Computed values

monoclinic Pb6SSe5 in C2/m, No. 12 | PET-OMat-S (machine-learned potential) | shear modulus (Hill average): 22.93 GPa | Young's modulus (Hill average): 58.77 GPa | Poisson's ratio (Hill average): 0.282 | longitudinal speed of sound in a polycrystal: 3.104 km/s | transverse speed of sound in a polycrystal: 1.712 km/s | elastic Debye temperature: 183.7 K
triclinic CaBO3 in P1, No. 1 | MACE-MPA-0 (machine-learned potential) | shear modulus (Hill average): 31.11 GPa | Young's modulus (Hill average): 79.44 GPa | Poisson's ratio (Hill average): 0.277 | longitudinal speed of sound in a polycrystal: 6.195 km/s | transverse speed of sound in a polycrystal: 3.441 km/s | elastic Debye temperature: 491.6 K
tetragonal MgNbPd6 in P4/mmm, No. 123 | PET-OMAD-S (machine-learned potential) | shear modulus (Hill average): 78.79 GPa | Young's modulus (Hill average): 204.3 GPa | elastic constant C11: 247.8 GPa | elastic constant C12: 129.5 GPa | elastic constant C13: 130.4 GPa | elastic constant C33: 230.9 GPa
orthorhombic Ta4RhCu in Cmmm, No. 65 | MACE-MPA-0 (machine-learned potential) | shear modulus (Hill average): 37.12 GPa | Young's modulus (Hill average): 104.8 GPa | Poisson's ratio (Hill average): 0.412 | longitudinal speed of sound in a polycrystal: 4.070 km/s | transverse speed of sound in a polycrystal: 1.575 km/s | elastic Debye temperature: 209.0 K
La3Ge in I4/mmm | PET-OMAD-S (machine-learned potential) | shear modulus (Hill average): 19.15 GPa | Young's modulus (Hill average): 50.53 GPa | elastic constant C11: 75.75 GPa | elastic constant C12: 48.55 GPa | elastic constant C13: 27.70 GPa | elastic constant C33: 66.61 GPa
monoclinic Ba2Cu2STeSe in Cm, No. 8 | PET-OMAD-S (machine-learned potential) | shear modulus (Hill average): 20.22 GPa | Young's modulus (Hill average): 52.87 GPa | highest zone-centre vibration of the computed cell: 267.6 cm⁻¹ | energy of mixing from Ba2Cu2SSe2 and Ba2Cu2STe2 in the C2/m structure: 4.991 meV/atom | Poisson's ratio (Hill average): 0.307 | longitudinal speed of sound in a polycrystal: 3.468 km/s
monoclinic In5AlNP5 in Cm, No. 8 | PET-MAD-S 1.6 (machine-learned potential) | shear modulus (Hill average): 34.77 GPa | Young's modulus (Hill average): 90.20 GPa | Poisson's ratio (Hill average): 0.297 | Vickers hardness (empirical estimate): 5.250 GPa | longitudinal speed of sound in a polycrystal: 5.087 km/s | transverse speed of sound in a polycrystal: 2.733 km/s
orthorhombic ordered Ta0.5Nb0.5C in Pmmn, No. 59 | PET-OMAD-S (machine-learned potential) | shear modulus (Hill average): 144.5 GPa | Young's modulus (Hill average): 371.9 GPa | Poisson's ratio (Hill average): 0.287 | longitudinal speed of sound in a polycrystal: 6.553 km/s | transverse speed of sound in a polycrystal: 3.584 km/s | elastic Debye temperature: 535.2 K